Computed values

With r²SCAN, we obtain for TlBiS2 (R-3m) a ΔH_f of -0.49 eV atom⁻¹.

Calculations on Sc2Ni2Ge3 (Cmcm) with r²SCAN yield a ΔH_f of -0.71 eV atom⁻¹.

With r²SCAN, we obtain for Hf24ZrSi7O64 (P-42m) a ΔH_f of -3.61 eV atom⁻¹.

With r2SCAN+U, we obtain for Sr4Ni3O9 (P321) a ΔH_f of -2.10 eV atom⁻¹.